Computed values

| Formula | Symmetry | Case | Method | Remark | Result |
|---|---|---|---|---|---|
| VNiP | Pnma | - | r²SCAN | - | net magnetization 0.00 μB per atom |
| YPaAl2C3 | P2/m | - | r2SCAN, from the Fermi surface | - | average plasma frequency 2.11 eV |
| NbNiIn | F-43m | - | HSE06 with spin-orbit coupling | - | HSE06+SOC band gap 0.06 eV; E_inv (HSE06, negative for inverted bands) -0.06 eV; topological energy gap from the HSE06 hybrid functional 0.06 eV |
| Sc3Se8 | R-3 | - | r²SCAN | - | ρ 4.60 g/cm^3; formation energy with respect to competing phases 175 meV per atom; cohesive energy per atom 4.11 eV/atom |
| BaNi2P2 | I4/mmm | - | r²SCAN | - | volume 18.4 Å³/atom |
| NbPdSn | F-43m | wavelength: 633, thickness: 10 | PBEsol, from the optical spectrum | - | ωp,intra 3.33 eV |
| Rb3As2Cl9 | P-3m1 | - | r2SCAN+rVV10 | - | maximum phonon frequency ω_max at the Gamma point (no NAC) 328 1/cm; frequency of the most intense Raman mode in the 120–400 cm⁻¹ range 265 1/cm; Raman scattering efficiency of the strongest peak in the 120–400 cm⁻¹ range 1419.3 10⁻⁹ per cm and steradian; total Raman scattering efficiency in the 120–400 cm⁻¹ range (excluding LO modes) 3070.8 10⁻⁹ per cm and steradian; integrated intensity of the strongest Raman peak between 120 and 400 cm⁻¹ relative to the whole spectrum 37 % |
| RbGeCl3 | R3c | - | r2SCAN+rVV10 | - | frequency of the lowest Γ-point optical mode 35 1/cm; maximum zone-center phonon frequency with LO-TO splitting 314 1/cm; mean infrared-active phonon frequency 78 1/cm |
| KIn(CO3)2 | R-3 | - | HSE06 | - | computed direct band gap 6.06 eV |
| Pb2CdF6 | P-3m1 | - | r²SCAN | - | static dielectric constant 19.6 |
| ZrNi2Pt | Cmcm | - | r²SCAN | - | r2SCAN resistivity of a square wire of width 8 nm at 300 K 44.1 μΩ cm |
| PbBiO2I | I4mm | - | r²SCAN | - | static dielectric constant 32.4 |
| Ir3InPbS2 | R-3m | - | GGA-PBE | - | heat of formation -0.21 eV/atom |
| LiPtGa2 | Fm-3m | - | GGA-PBEsol | - | ω_log 11.5 meV; defect-free London length λL 33 nm; intrinsic coherence length ξ0 2970 nm; λ × mean-squared phonon energy 126 meV² |
| Mg2ZnBN3 | Pmmm | - | r2SCAN+rVV10 | - | volume 12.5 Å³/atom |
| CsCl-type VTc | - | - | r²SCAN | - | formation energy with respect to competing phases -96 meV per atom; DOS at EF 0.32 per eV per atom |
| MgGa2GeO6 | R3 | - | r²SCAN | - | electron band mass 0.31 m0 |
| KThP3O10 | P212121 | - | r²SCAN | - | volume 14.1 Å³/atom |
| NaHS | P21/m | - | r²SCAN | - | volume 17.0 Å³/atom |
| Th3RhAl5 | P-62m | - | r²SCAN | - | net magnetization 0.00 μB per atom |
| K2Na3Au5H15 | C2/m | - | an independent-particle absorption spectrum (r2SCAN, shifted to HSE06's gap) | by direct transitions alone, 0.07 eV above the indirect gap | absorption onset (α = 1 μm⁻¹) 1.34 eV |
| Sc3PbC | Pm-3m | - | phonons alone in r2SCAN, at 300 K | - | r2SCAN electron mean free path at 300 K 8.0 nm |
| Ti2NbAs | P42/mmc | - | isotropic Eliashberg theory in PBEsol | - | superconducting Tc within the isotropic approximation to Eliashberg theory 16.4 K |
| P4O7S | P1 | - | r2SCAN+rVV10 | - | volume 14.9 Å³/atom |
| Be2ZrF8 | I-4m2 | - | r²SCAN | - | heat of formation -3.70 eV/atom |
| TmAgGe2S4 | Cm | - | r2SCAN+rVV10 | 4f levels left out | computed electronic band gap 1.02 eV |
| Cs3Nb(O2)4 | I-42m | - | r²SCAN | - | net magnetization 0.00 μB per atom |
| Na3Hg6Sn4F23 | C2 | - | r2SCAN with independent particles and HSE06's gap, at long wavelengths | - | Δn(ω→0) in the IPA 0.438; independent-particle refractive index in the long-wavelength limit 1.76 |
| Ca2RhH4 | I4/mmm | - | r²SCAN | - | r2SCAN electron-phonon resistivity at 300 K in the lowest-resistivity direction 23.27 μΩ cm |
| NaScO2 | I41/amd | - | r²SCAN | - | heat of formation -3.04 eV/atom |
| Sr2PtGaGe2 | P-6m2 | - | GGA-PBEsol | - | volume 24.1 Å³/atom |
| rhombohedral K2LiAlF6 | R-3m | - | r2SCAN+rVV10 | - | net magnetization 0.00 μB per atom |